Calculations on the (001) face of Ag2CdSnTe3S [Cm, #8] with r2SCAN meta-GGA (remark: may be polar) yield a surface energy of 0.6 J/m^2. With r2SCAN+rVV10, we obtain for the (101) surface of AgZn2AlTe4 [I-42m] a surface energy of 0.5 J/m^2. With r2SCAN meta-GGA, we obtain for the (20-1) face of Zr2CoGe2 [C2/m, #12] a surface energy of 1.6 J/m^2. Calculations on the (031) face of Y3Ir [Pnma, #62] with r2SCAN meta-GGA yield a surface energy of 1.0 J/m^2. With r2SCAN meta-GGA, we obtain for the (100) surface of Li2BiS3 [P-1] a surface energy of 0.3 J/m^2. Calculations on the (011) surface of LiCaP [Pnma] with r2SCAN meta-GGA yield a surface energy of 1.0 J/m^2. Calculations on the (021) surface of Li2HfSe3 [C2/m] with r2SCAN+rVV10 yield a surface energy of 0.6 J/m^2. Calculations on the (211) face of Co2FeSi [Fm-3m, #225] with r2SCAN meta-GGA yield a surface energy of 2.7 J/m^2. With r2SCAN meta-GGA, we obtain for the (110) face of LaCo9Si4 [I4/mcm, #140] a surface energy of 2.1 J/m^2. With r2SCAN meta-GGA, we obtain for the (11-20) surface of wurtzite InN [P63mc] a surface energy of 1.5 J/m^2. Calculations on the (150) face of Ti3IrO [Cmcm, #63] with r2SCAN meta-GGA yield a surface energy of 2.1 J/m^2. With r2SCAN meta-GGA, we obtain for the (100) face of CuSc5S8 [F-43m, #216] a surface energy of 0.5 J/m^2. Calculations on the (101) face of Mg2Ru2O7 [I4_122, #98] with r2SCAN meta-GGA (remark: may be polar) yield a surface energy of 1.1 J/m^2. Calculations on the (11-20) face of Ta2MnFe3 [P6_3/mmc, #194] with r2SCAN meta-GGA yield a surface energy of 2.8 J/m^2. With r2SCAN meta-GGA, we obtain for the (10-10) face of Rb2S2 (dirubidium disulfide) [P-62m, #189] a surface energy of 0.3 J/m^2. Calculations on the (11-23) surface of Ho3ScO6 [R-3] with r2SCAN meta-GGA yield a surface energy of 1.5 J/m^2. With r2SCAN meta-GGA, we obtain for the (100) surface of ScRhTe [F-43m] a surface energy of 1.2 J/m^2. Calculations on the (100) face of B1 strontium monoxide with r2SCAN+rVV10 yield a surface energy of 0.8 J/m^2. Calculations on the (22-1) face of LuNiC2 [Cm, #8] (non-spin-polarized) with r2SCAN meta-GGA yield a surface energy of 1.8 J/m^2. With r2SCAN meta-GGA, we obtain for the (20-1) face of CaPd3P2 [C2/m, #12] a surface energy of 1.0 J/m^2. Calculations on the (110) face of MnGaSi [P4/nmm, #129] with r2SCAN meta-GGA yield a surface energy of 1.4 J/m^2. With r2SCAN+rVV10, we obtain for the (201) surface of pyrite-type MgTe2 [Pa-3] a surface energy of 0.6 J/m^2. With r2SCAN meta-GGA, we obtain for the (111) surface of CePd2Al2 [P4/nmm] a surface energy of 1.4 J/m^2. Calculations on the (131) surface of As2Se5 [Fdd2] with r2SCAN meta-GGA (remark: perhaps lowered by a distortion) yield a surface energy of 0.2 J/m^2. Calculations on the (101) surface of Fe8Co [I4/mmm] with r2SCAN meta-GGA yield a surface energy of 2.6 J/m^2. With r2SCAN meta-GGA, we obtain for the (105) face of Co4Ni3 [I4/mmm, #139] a surface energy of 2.4 J/m^2. With r2SCAN+rVV10, we obtain for the (111) surface of Fe5Ge2 [C2/m] a surface energy of 1.8 J/m^2. Calculations on the (100) face of CdSb2 [I4_122, #98] with r2SCAN meta-GGA yield a surface energy of 0.4 J/m^2. Calculations on the (111) face of Tl8S3I2 [C2/m, #12] with r2SCAN+rVV10 (remark: perhaps lowered by a distortion) yield a surface energy of 0.2 J/m^2. Calculations on the (0001) face of AlSbO3 [R-3, #148] with r2SCAN+rVV10 yield a surface energy of 0.1 J/m^2. Calculations on the (021) face of Co2Sn [Cmcm, #63] with r2SCAN meta-GGA (remark: perhaps lowered by a distortion) yield a surface energy of 0.6 J/m^2. With r2SCAN+rVV10, we obtain for the (110) face of Hg3Se2F2 [I2_13, #199] (remark: may be polar) a surface energy of 0.6 J/m^2.